When ordered BaS0.5Te0.5 (P4/mmm) is calculated with PBEsol (remark: without LO-TO splitting), the top zone-centre optical mode is 135 cm-1. We ran r2SCAN on Zn2RbBO3Cl2 (R32) (pressure: 3 GPa) (remark: without LO-TO splitting) and found that its top zone-centre optical mode is 1287 cm-1. We ran PBEsol on Pt2Nb (Immm) (+1.6% equibiaxial strain in (001), other strain components zero) (remark: without LO-TO splitting) and found that its top zone-centre optical mode is 180 cm-1. We ran PBEsol on ordered Ga0.625Al0.375Sb0.5As0.5 (Amm2) (+3% strain along [100], no Poisson relaxation) (remark: without LO-TO splitting) and found that its top zone-centre optical mode is 327 cm-1. When BiBaK (F-43m) is calculated with PET-OMat-S+D3(BJ) (machine-learned potential) (remark: without LO-TO splitting), the top zone-centre optical mode is 110 cm-1. When SnSrO3 (Cmcm) is calculated with r2SCAN (remark: without LO-TO splitting), the top zone-centre optical mode is 679 cm-1. When PdTa (P4/nmm) (+1.5% (001) biaxial strain) is calculated with r2SCAN (remark: without LO-TO splitting), the top zone-centre optical mode is 189 cm-1. When Cu3PSSe3 (Cm) is calculated with r2SCAN (remark: without LO-TO splitting), the top zone-centre optical mode is 406 cm-1. We ran HSE06+D3(BJ) on LiSO3F (C2/m) (+1.5% equibiaxial strain in (001), other strain components zero) (remark: without LO-TO splitting) and found that its top zone-centre optical mode is 1368 cm-1. We ran PBEsol on Sn4CuPd2 (R-3m) (pressure: 4 GPa) (remark: without LO-TO splitting) and found that its top zone-centre optical mode is 242 cm-1. When PbVO2 (R-3m) is calculated with r2SCAN (remark: doubtful: the cells may be in different spin or electronic states, so their differences needn't come from the stated change; without LO-TO splitting), the top zone-centre optical mode is 516 cm-1. When Cu4ZnNb (F-43m) is calculated with PBEsol (remark: without LO-TO splitting), the top zone-centre optical mode is 380 cm-1. When PbSrSb2O4Cl2 (Amm2) is calculated with MACE-MPA-0+D3(BJ) (machine-learned potential) (remark: without LO-TO splitting), the top zone-centre optical mode is 577 cm-1. When RhV4 (C2/m) is calculated with HSE06 (remark: without LO-TO splitting), the top zone-centre optical mode is 318 cm-1. We ran PBEsol on half-Heusler CoTiAs (pressure: 12 GPa) (remark: without LO-TO splitting) and found that its top zone-centre optical mode is 325 cm-1. When ordered AlP0.6As0.2Sb0.2 (R3m) is calculated with PBEsol (remark: without LO-TO splitting), the top zone-centre optical mode is 443 cm-1.